## gaseous SiCl(NH3), name: amminechlorosilicon
binary-encounter-Bethe (BEB) theory on Hartree-Fock orbitals with an ωB97M-V threshold results
remark: not checked against measurements
total ionization cross section at an incident electron energy of 50 eV: 10.7 Å²
total ionization cross section at an incident electron energy of 70 eV: 10.7 Å²
total ionization cross section at an incident electron energy of 100 eV: 9.97 Å²
total ionization cross section at an incident electron energy of 200 eV: 7.45 Å²
total ionization cross section at an incident electron energy of 500 eV: 4.19 Å²
total ionization cross section at an incident electron energy of 1000 eV: 2.49 Å²

## gaseous Rh(NMe2), name: (dimethylamido)rhodium
binary-encounter-Bethe (BEB) theory on Hartree-Fock orbitals with an ωB97M-V threshold results
remark: not checked against measurements; Hartree-Fock's electronic state may differ from DFT's
total ionization cross section at an incident electron energy of 50 eV: 14.0 Å²
total ionization cross section at an incident electron energy of 70 eV: 14.7 Å²
total ionization cross section at an incident electron energy of 100 eV: 14.3 Å²
total ionization cross section at an incident electron energy of 200 eV: 11.5 Å²
total ionization cross section at an incident electron energy of 500 eV: 6.86 Å²
total ionization cross section at an incident electron energy of 1000 eV: 4.19 Å²

## gaseous PhNHMe, name: N-methylaniline
binary-encounter-Bethe (BEB) theory on Hartree-Fock orbitals with an ωB97M-V threshold results
remark: not checked against measurements
total ionization cross section at an incident electron energy of 50 eV: 16.7 Å²
total ionization cross section at an incident electron energy of 70 eV: 17.7 Å²
total ionization cross section at an incident electron energy of 100 eV: 17.3 Å²
total ionization cross section at an incident electron energy of 200 eV: 13.7 Å²
total ionization cross section at an incident electron energy of 500 eV: 8.04 Å²
total ionization cross section at an incident electron energy of 1000 eV: 4.88 Å²

## gaseous Hf(NEt2), name: (diethylamido)hafnium
binary-encounter-Bethe (BEB) theory on Hartree-Fock orbitals with an ωB97M-V threshold results
remark: not checked against measurements; Hartree-Fock's electronic state may differ from DFT's
total ionization cross section at an incident electron energy of 50 eV: 18.6 Å²
total ionization cross section at an incident electron energy of 70 eV: 19.0 Å²
total ionization cross section at an incident electron energy of 100 eV: 18.1 Å²
total ionization cross section at an incident electron energy of 200 eV: 14.0 Å²
total ionization cross section at an incident electron energy of 500 eV: 8.06 Å²
total ionization cross section at an incident electron energy of 1000 eV: 4.86 Å²

## gaseous LuO, name: lutetium monoxide
binary-encounter-Bethe (BEB) theory on Hartree-Fock orbitals with an ωB97M-V threshold results
remark: not checked against measurements; Hartree-Fock's electronic state may differ from DFT's
total ionization cross section at an incident electron energy of 50 eV: 6.30 Å²
total ionization cross section at an incident electron energy of 70 eV: 6.55 Å²
total ionization cross section at an incident electron energy of 100 eV: 6.43 Å²
total ionization cross section at an incident electron energy of 200 eV: 5.41 Å²
total ionization cross section at an incident electron energy of 500 eV: 3.59 Å²
total ionization cross section at an incident electron energy of 1000 eV: 2.39 Å²

## gaseous Al(PH3), name: (phosphine)aluminium
binary-encounter-Bethe (BEB) theory on Hartree-Fock orbitals with an ωB97M-V threshold results
remark: not checked against measurements
total ionization cross section at an incident electron energy of 50 eV: 10.5 Å²
total ionization cross section at an incident electron energy of 70 eV: 9.84 Å²
total ionization cross section at an incident electron energy of 100 eV: 8.68 Å²
total ionization cross section at an incident electron energy of 200 eV: 6.04 Å²
total ionization cross section at an incident electron energy of 500 eV: 3.21 Å²
total ionization cross section at an incident electron energy of 1000 eV: 1.87 Å²

## gaseous ZnMe(NEtMe), name: (ethylmethylamido)(methyl)zinc
binary-encounter-Bethe (BEB) theory on Hartree-Fock orbitals with an ωB97M-V threshold results
remark: not checked against measurements
total ionization cross section at an incident electron energy of 50 eV: 15.3 Å²
total ionization cross section at an incident electron energy of 70 eV: 16.3 Å²
total ionization cross section at an incident electron energy of 100 eV: 16.1 Å²
total ionization cross section at an incident electron energy of 200 eV: 13.1 Å²
total ionization cross section at an incident electron energy of 500 eV: 7.99 Å²
total ionization cross section at an incident electron energy of 1000 eV: 4.97 Å²

## gaseous IrCp(cod), name: (1,5-cyclooctadiene)(cyclopentadienyl)iridium
binary-encounter-Bethe (BEB) theory on Hartree-Fock orbitals with an ωB97M-V threshold results
remark: not checked against measurements; Hartree-Fock's electronic state may differ from DFT's
total ionization cross section at an incident electron energy of 50 eV: 34.4 Å²
total ionization cross section at an incident electron energy of 70 eV: 36.3 Å²
total ionization cross section at an incident electron energy of 100 eV: 35.3 Å²
total ionization cross section at an incident electron energy of 200 eV: 28.0 Å²
total ionization cross section at an incident electron energy of 500 eV: 16.4 Å²
total ionization cross section at an incident electron energy of 1000 eV: 9.96 Å²